First-principles data

Calculations on a (100)-oriented orthorhombic BiF3 surface (16.3 Å thin film) with hybrid DFT (HSE06) yield a mean distance to the nearest neighbour of 2.176 Å, a distance between the film's outermost nuclei of 15.58 Å and a shortest distance between two atoms of 2.042 Å. With r2SCAN+rVV10, we obtain for an atomically thin sheet of SnPS3 (R-3, No. 148) (layer count 3) a mean distance to the nearest neighbour of 2.202 Å, a height between the outermost atoms of 16.20 Å and a mean spacing of the layers of 6.435 Å. Calculations on the (010) surface of Rb4Hg2O (C2/m) (10.6 Å film) with DFT (r2SCAN) yield a mean distance to the nearest neighbour of 2.729 Å, a distance between the film's outermost nuclei of 10.03 Å and a shortest distance between two atoms of 2.511 Å. With DFT (r2SCAN), we obtain for a (010)-oriented MoNb3CN2 surface (Immm, No. 71) (10.9 Å thin film) a mean distance to the nearest neighbour of 2.118 Å, a distance between the film's outermost nuclei of 9.139 Å and a shortest distance between two atoms of 2.052 Å. Calculations on a (100)-oriented In2Au5 surface (C2/c, No. 15) (13.1 Å thin film) with DFT (PBEsol) yield a mean distance to the nearest neighbour of 2.778 Å, a distance between the film's outermost nuclei of 11.47 Å and a shortest distance between two atoms of 2.738 Å. With DFT (PBEsol), we obtain for the (111) surface of Mn3Pt (Pm-3m) (4.1 Å film) a mean distance to the nearest neighbour of 2.317 Å, a distance between the film's outermost nuclei of 2.052 Å and a shortest distance between two atoms of 2.250 Å. Calculations on a (100)-oriented Pt7ZrSi2 surface (I4/mmm, No. 139) (7.9 Å thin film) with DFT (r2SCAN) yield a mean distance to the nearest neighbour of 2.491 Å, a distance between the film's outermost nuclei of 6.076 Å and a shortest distance between two atoms of 2.421 Å. Calculations on a slab cut parallel to the (001) plane of BiAu (roughly 12 Å in thickness, outermost Au sites occupied by Ag) with DFT (PBEsol) yield a mean distance to the nearest neighbour of 2.828 Å, a height between the outermost atoms of 8.787 Å and a distance from a replaced site to the nearest atom of the rest of the film of 2.955 Å. Calculations on the (001) surface of V5Se2S2 (C2/m) (12.9 Å film) with DFT (r2SCAN) yield a mean distance to the nearest neighbour of 2.384 Å, a distance between the film's outermost nuclei of 11.17 Å and a shortest distance between two atoms of 2.313 Å. With DFT (PBEsol), we obtain for a slab cut parallel to the (11-20) plane of Ga2Au2ScY (roughly 9 Å in thickness, outermost Au sites occupied by Ag) a mean distance to the nearest neighbour of 2.693 Å, a height between the outermost atoms of 6.939 Å and a distance from a replaced site to the nearest atom of the rest of the film of 2.582 Å. With DFT (r2SCAN), we obtain for a (11-20)-oriented InBSb2 surface (P3m1, No. 156) (6.1 Å thin film) a mean distance to the nearest neighbour of 2.301 Å, a distance between the film's outermost nuclei of 4.787 Å and a shortest distance between two atoms of 1.705 Å. With DFT (r2SCAN), we obtain for a (11-20)-oriented FeCuSb surface (R3m, No. 160) (8.1 Å thin film) a mean distance to the nearest neighbour of 2.510 Å, a distance between the film's outermost nuclei of 6.715 Å and a shortest distance between two atoms of 2.422 Å. With DFT (PBEsol), we obtain for a slab cut parallel to the (110) plane of AgY2Mg (roughly 10 Å in thickness, outermost Ag sites occupied by Au) a mean distance to the nearest neighbour of 3.030 Å, a height between the outermost atoms of 7.944 Å and a distance from a replaced site to the nearest atom of the rest of the film of 2.895 Å. With DFT (PBEsol), we obtain for a (110)-oriented Ni3PdPtFe5 surface (P4mm, No. 99) (3.7 Å thin film) a mean distance to the nearest neighbour of 2.419 Å, a distance between the film's outermost nuclei of 1.931 Å and a shortest distance between two atoms of 2.347 Å. Calculations on a (010)-oriented NiPt2Ru3 surface (Cm, No. 8) (4.1 Å thin film) with DFT (PBEsol) yield a mean distance to the nearest neighbour of 2.448 Å, a distance between the film's outermost nuclei of 2.748 Å and a shortest distance between two atoms of 2.308 Å. With DFT (PBEsol), we obtain for a slab cut parallel to the (010) plane of Pd3La3Ge (about 9 Å thick, orientation given in the ordered crystal's axes, with lutetium in place of the outermost lanthanum) a mean distance to the nearest neighbour of 2.720 Å, a height between the outermost atoms of 6.859 Å and a distance from a replaced site to the nearest atom of the rest of the film of 2.848 Å. Calculations on the (110) surface of TiCo2Ge (Fm-3m) (4.1 Å film) with DFT (PBEsol) yield a mean distance to the nearest neighbour of 2.322 Å, a distance between the film's outermost nuclei of 2.152 Å and a shortest distance between two atoms of 2.290 Å. With DFT (r2SCAN), we obtain for the (11-20) surface of Sc4Pt3Ga (R-3m) (11.6 Å film) a mean distance to the nearest neighbour of 2.740 Å, a distance between the film's outermost nuclei of 9.670 Å and a shortest distance between two atoms of 2.594 Å. Calculations on the (101) surface of Mn2Co4Ga2C (I4/mmm) (16.8 Å film) with DFT (PBEsol) yield a mean distance to the nearest neighbour of 2.023 Å, a distance between the film's outermost nuclei of 15.18 Å and a shortest distance between two atoms of 1.861 Å. Calculations on a (10-10)-oriented Pt5Mo surface (P-62m, No. 189) (8.3 Å thin film) with DFT (r2SCAN) yield a mean distance to the nearest neighbour of 2.686 Å, a distance between the film's outermost nuclei of 6.762 Å and a shortest distance between two atoms of 2.652 Å. With DFT (PBEsol), we obtain for the (110) surface of HfZr2Ti2N5 (I4mm) (6.6 Å film) a mean distance to the nearest neighbour of 2.127 Å, a distance between the film's outermost nuclei of 4.666 Å and a shortest distance between two atoms of 1.988 Å. With DFT (r2SCAN), we obtain for a (100)-oriented IrY2Si2 surface (P4/mbm, No. 127) (9.7 Å thin film) a mean distance to the nearest neighbour of 2.658 Å, a distance between the film's outermost nuclei of 8.660 Å and a shortest distance between two atoms of 2.446 Å. Calculations on a (001)-oriented VNbSi surface (Pnma, No. 62) (11.8 Å thin film) with DFT (r2SCAN) yield a mean distance to the nearest neighbour of 2.493 Å, a distance between the film's outermost nuclei of 10.22 Å and a shortest distance between two atoms of 2.431 Å. Calculations on the (100) surface of LaNiCuSi2 (P4/nmm) (6.1 Å film) with DFT (r2SCAN) yield a mean distance to the nearest neighbour of 2.485 Å, a distance between the film's outermost nuclei of 4.198 Å and a shortest distance between two atoms of 2.261 Å.